DFT results

- Li2Sc(HPO4)(PO4) (space group P21): r²SCAN + SOC VB spin splitting 0.00 meV, CB spin splitting 0.00 meV
- Sr$_4$HfZr$_3$O$_{12}$ (space group P$\bar{1}$): r²SCAN + SOC VB spin splitting 0.00 meV, valence-band spin-splitting constant 0.00 eV Å, CB spin splitting 0.00 meV, SOC-induced spin-splitting parameter α (conduction band) 0.00 eV Å
- ScSeO$_4$ (space group Pc): r²SCAN + SOC VB spin splitting 0.00 meV, CB spin splitting 0.00 meV
- Rb$_4$PdP$_2$S$_8$ (space group P$\bar{1}$): r²SCAN + SOC VB spin splitting 0.00 meV, valence-band spin-splitting constant 0.00 eV Å, CB spin splitting 0.00 meV, SOC-induced spin-splitting parameter α (conduction band) 0.00 eV Å
- GaPSe2S2 (space group C2): r²SCAN + SOC VB spin splitting 3 meV, valence-band spin-splitting constant 0.12 eV Å, CB spin splitting 0.00 meV, SOC-induced spin-splitting parameter α (conduction band) 0.07 eV Å
- C$_8$H$_{24}$Cl$_4$N$_2$Pb (space group Cmc2$_1$): r²SCAN + SOC VB spin splitting 8 meV, valence-band spin-splitting constant 0.23 eV Å, CB spin splitting 170 meV, SOC-induced spin-splitting parameter α (conduction band) 1.3 eV Å
- CaCrO$_4$ (space group Cmcm): r²SCAN + SOC VB spin splitting 0.00 meV, valence-band spin-splitting constant 0.00 eV Å, CB spin splitting 0.00 meV, SOC-induced spin-splitting parameter α (conduction band) 0.00 eV Å
- C$_{18}$H$_{15}$Cl$_3$O$_2$ (space group P$\bar{1}$): r²SCAN + SOC VB spin splitting 0.00 meV, valence-band spin-splitting constant 0.00 eV Å, CB spin splitting 0.00 meV, SOC-induced spin-splitting parameter α (conduction band) 0.00 eV Å
- RbZnP$_3$O$_9$ (space group R32): r²SCAN + SOC VB spin splitting 0.00 meV, CB spin splitting 0.00 meV
- Sr$_3$Sc$_2$O$_5$Br$_2$ (space group I4/mmm): r²SCAN + SOC VB spin splitting 0.00 meV, valence-band spin-splitting constant 0.00 eV Å, CB spin splitting 0.00 meV, SOC-induced spin-splitting parameter α (conduction band) 0.00 eV Å
- C$_8$H$_{18}$N$_4$O$_3$ (space group C2/c): r²SCAN + SOC VB spin splitting 0.00 meV, valence-band spin-splitting constant 0.00 eV Å, CB spin splitting 0.00 meV, SOC-induced spin-splitting parameter α (conduction band) 0.00 eV Å
- C20H20I2N8 (space group P-1): r²SCAN + SOC VB spin splitting 0.00 meV, valence-band spin-splitting constant 0.00 eV Å, CB spin splitting 0.00 meV, SOC-induced spin-splitting parameter α (conduction band) 0.00 eV Å